Mg3Cd2Zn3S8 [Cmm2] by GGA-PBEsol → hole effective mass m_h* harmonically averaged over directions 0.493 m_e
Ba2GaTaN4 [P4mm] by GGA-PBEsol (remark: doubtful) → hole effective mass m_h* harmonically averaged over directions 0.539 m_e
ZnCdCu2F8 [Cmme] by GGA-PBE (remark: doubtful) → hole effective mass m_h* harmonically averaged over directions 1.980 m_e
ordered PbS0.5Se0.5 [R3m] by PW91 → hole effective mass m_h* harmonically averaged over directions 0.627 m_e
InScBN3 [Cm] by GGA-PBEsol → hole effective mass m_h* harmonically averaged over directions 1.093 m_e
CdPO3 [R3], -1.2% uniaxial strain along [0001] by GGA-PBEsol (remark: doubtful) → hole effective mass m_h* harmonically averaged over directions 5.226 m_e
CuTa3O8 [Pmmn] by GGA-PBE (remark: doubtful) → hole effective mass m_h* harmonically averaged over directions 5.627 m_e
fluorite-type MgF2 by GGA-PBE → hole effective mass m_h* harmonically averaged over directions 2.051 m_e
Zr2SnPtS8 [C2/m], +2.4% biaxial strain in the (100) plane by GFN1-xTB (tight binding) → hole effective mass m_h* harmonically averaged over directions 0.780 m_e, ΔE vs. the undeformed cell 4.154 meV/atom, ⟨σ_∥⟩ (tension positive) 1.395 GPa
Cs2Zn2Sb2SeS5 [Cm] by DFT-LDA → hole effective mass m_h* harmonically averaged over directions 0.827 m_e
SnGeSi6O16 [C2], +2% biaxial strain in the (010) plane, other dimensions held by GGA-PBEsol (remark: doubtful) → hole effective mass m_h* harmonically averaged over directions 3.171 m_e
stannite-type Cu2ZnGeS4, at 4 GPa by GGA-PBEsol → hole effective mass m_h* harmonically averaged over directions 0.306 m_e
ordered GaP0.25As0.75 [Cm] by GGA-PBE → hole effective mass m_h* harmonically averaged over directions 0.077 m_e
ordered Sn0.2Si0.8C [R3m], +1% biaxial strain in the (0001) plane by PBE+D3 → hole effective mass m_h* harmonically averaged over directions 0.616 m_e
YPbPI2 [P-6m2] by r²SCAN+rVV10 (remark: doubtful) → hole effective mass m_h* harmonically averaged over directions 1.247 m_e
InGaO3 [P6_3/mmc], +1.6% biaxial strain in the (0001) plane, other dimensions held by r²SCAN → hole effective mass m_h* harmonically averaged over directions 1.575 m_e, ΔE vs. the undeformed cell 8.074 meV/atom, ⟨σ_∥⟩ (tension positive) 6.748 GPa
LaSb5O12 [R-3m], +1.2% biaxial strain in the (0001) plane by GGA-PBEsol (remark: doubtful) → hole effective mass m_h* harmonically averaged over directions 1.997 m_e
WMoS3Se [Cm] by GFN1-xTB (tight binding) (remark: doubtful) → hole effective mass m_h* harmonically averaged over directions 1.500 m_e
LiCuCl2 [R-3m] by DFT-LDA → hole effective mass m_h* harmonically averaged over directions 1.704 m_e
ordered In1.25Ga0.75O3 [P1] by GGA-PBE (remark: doubtful) → hole effective mass m_h* harmonically averaged over directions 3.106 m_e
ordered Ga0.5Al1.5O3 [R3], +0.75% biaxial strain in the (11-20) plane by GGA-PBEsol (remark: doubtful) → hole effective mass m_h* harmonically averaged over directions 1.711 m_e
InSc2N3 [P3m1] by GGA-PBEsol → hole effective mass m_h* harmonically averaged over directions 0.666 m_e
RbGaH4 [I-4m2], +3% shear strain between [001] and [110] by GGA-PBEsol → hole effective mass m_h* harmonically averaged over directions 0.926 m_e, ΔE vs. the undeformed cell 0.043 meV/atom, τ 0.039 GPa
ordered Sc0.6In0.4N [I4/mmm] by GGA-PBEsol (remark: doubtful: the gap is so narrow that the bands may be inverted) → hole effective mass m_h* harmonically averaged over directions 0.477 m_e